DFT results

Mg4ZnSe5 (magnesium zinc selenide) (No. 36), (310)-oriented surface by r2SCAN meta-GGA -> surface energy 0.48 J/m2
Cu-Be compound Cu7Be (No. 123), (104)-oriented surface by r2SCAN meta-GGA -> surface energy 1.65 J/m2
Zn5TeSe4(130) surface (No. 82) by r2SCAN+rVV10 -> surface energy 0.67 J/m2
Sc6Se5 (scandium selenide) (No. 12), (131)-oriented surface by r2SCAN+rVV10 -> surface energy 0.62 J/m2
Gd2Zr2O7 (gadolinium zirconium oxide) (No. 227), (111)-oriented surface by r2SCAN meta-GGA -> surface energy 1.06 J/m2
L12 Pt3Cu (Pm-3m), (110) surface by r2SCAN+rVV10 -> surface energy 2.36 J/m2
RuGa3 (P42/mnm), (100) surface by r2SCAN+rVV10 -> surface energy 1.79 J/m2
Mn2FeCr3O8 (manganese iron chromium oxide) (No. 166), (01-15)-oriented surface by r2SCAN+U (remark: may be polar) -> surface energy 1.69 J/m2
GdMgPd (P-62m), (21-30) surface by r2SCAN meta-GGA -> surface energy 1.10 J/m2
MAX-phase Hf2SnN(10-13) surface by r2SCAN meta-GGA -> surface energy 1.36 J/m2
ScTeSe4(20-1) surface (No. 12) by rev-vdW-DF2 -> surface energy 0.28 J/m2
stannite-type CuZn2InSe4(001) surface by r2SCAN+rVV10 -> surface energy 0.68 J/m2
Th3Ni3As4 (thorium nickel arsenide) (No. 220), (110)-oriented surface, no spin by r2SCAN meta-GGA (remark: may be polar) -> surface energy 1.64 J/m2
GaMoO4 (C2/m), (31-1) surface by r2SCAN+U+rVV10 -> surface energy 1.32 J/m2
Ho5Si3C (P63/mcm), (11-22) surface by r2SCAN meta-GGA (remark: perhaps lowered by a distortion) -> surface energy 1.23 J/m2
Zr-Zn compound Zr4Zn3 (No. 191), (20-21)-oriented surface by r2SCAN meta-GGA -> surface energy 1.73 J/m2